Calculated properties

W-Pd-Ag compound WPd₂Ag (P4/mmm) by hybrid DFT (HSE06) => ΔE_f -0.05 eV/atom
Ba₂PbSnSe₃S (Pm) by DFT (PBEsol) => cell parameter a 7.647 angstrom, b-axis lattice constant 4.409 angstrom, unit-cell edge length c 7.725 angstrom, calculated density 5.886 g/cm³, mean nearest-neighbour (NN) spacing 2.999 angstrom, conventional unit-cell parameter β 109.6 deg
K₂MnCl₄Br₂ (I4/mmm), ε_biax = +2.4% in the (001) plane, all other strains zero by DFT (r2SCAN) => net magnetization 0.33 μB/atom
Ta₂O₅ (tantalum oxide) (Cmmm) by DFT (r2SCAN) => wavenumber of the lowest-lying optical phonon at the Brillouin zone centre (negative if imaginary) -33.77 1/cm, direction-averaged optical dielectric constant 4.885, mean long-wavelength refractive index 2.210; vs experimental value: Ta2O5 (phase not stated): electronic permittivity 4.84 (refractive index squared), refractive index 2.28 (at 400 nm)
PdPbF₆ (palladium lead fluoride) (R3̄) by hybrid DFT (HSE06) (remark: doubtful: it relaxed to a cell whose proportions differ from the given one's by over 8%) => θ_D from elastic constants 174.3 K
Cd₄SSe₂Te (Amm2) by PET-OMAD-S (machine-learned potential) => atomic volume 28.7 Å^3/atom
K₂ZnZrS₄ (potassium zinc zirconium sulfide) (P2/m) by vdW-DF3-opt1 => ΔE_f -1.40 eV/atom
CsNa₂CuO₂ (cesium sodium copper oxide) (I4/mmm) by AM05 (remark: doubtful) => orientationally averaged effective hole mass (harmonic average) 2.747 m_e
LuIn₂GaO₆ (lutetium indium gallium oxide) (P6̄m2) by WC (remark: doubtful: it includes the strain energy of another functional's geometry) => ΔE_f -2.09 eV/atom
half-Heusler TiCoAs (F-43m), at 8 GPa by DFT (r2SCAN) => calculated direct band gap 2.310 eV
Ir-Cu compound IrCu₂ (P3̄m1) by DFT (PBEsol) => calculated VBM–CBM gap 0.00 eV
ordered Sr₁.₅Ca₀.₅Li (P4/mmm) by hybrid DFT (HSE06) => atomic volume 43.1 Å^3/atom
V-Ni compound V₄Ni (C2/m), constrained to the V₄Rh lattice by AM05 => density of states within about 0.2 eV of the Fermi energy 1.427 states/eV per atom
Cs₂RbAsF₆ (Fm3̄m), uniaxial strain ∥ [110]: +1.6%, transverse dimensions constant by hybrid DFT (HSE06) => mean nearest-neighbour (NN) spacing 2.383 angstrom, shortest center-to-vertex distance in the Cs coordination polyhedron 3.362 angstrom, maximum distance from Cs to its first-shell neighbors 3.434 angstrom
Pd-Au-Cu compound Pd₂AuCu₃ (P4/mmm) by DFT (r2SCAN) (remark: without LO-TO splitting) => highest Γ-point phonon frequency 212 1/cm
Zr₂RuGe (zirconium ruthenium germanide) (P2₁/m) by DFT (PBEsol) => θ_D from elastic constants 308.2 K
Ca-Ag-Ga compound Ca₃AgGa₂ (P4/mmm) by MACE-MPA-0 (machine-learned potential) (remark: without LO-TO splitting) => highest Γ-point phonon frequency 166 1/cm
TiNbN (titanium niobium nitride) (P4/nmm) by PET-OMat-S (machine-learned potential) (remark: without LO-TO splitting) => highest Γ-point phonon frequency 601 1/cm
PbAl2S4 (I422) by DFT (PBEsol) => orientationally averaged effective hole mass (harmonic average) 1.035 m_e, arithmetic mean of the Voigt and Reuss shear moduli 24.65 GPa, VRH Young's modulus 62.37 GPa, second-order elastic constant C11 64.18 GPa, second-order elastic constant C12 30.07 GPa
lithium niobate-type ZnGeO₃, under uniaxial strain of -2% in the [112̄0] direction by PET-OMAD-S (machine-learned potential) => E_strain 3.574 meV atom⁻¹, axial stress under uniaxial loading (tensile positive) -6.019 GPa
chalcopyrite ZnSiN₂ by GLLB-SC => CBM effective mass 0.33 m_e
ordered Rb₀.₅Li₀.₅Cl (P4/nmm) by hybrid DFT (HSE06) => calculated direct band gap 6.482 eV
Ag-Al compound AgAl₄ (R3̄m), under uniaxial strain of +1% in the [112̄0] direction by PET-OMAD-S (machine-learned potential) => wavenumber of the lowest-lying optical phonon at the Brillouin zone centre (negative if imaginary) 73.35 1/cm
Ba-Zn-Ga compound BaZn₃Ga (I4mm) by HISS+SOC => calculated VBM–CBM gap 0.00 eV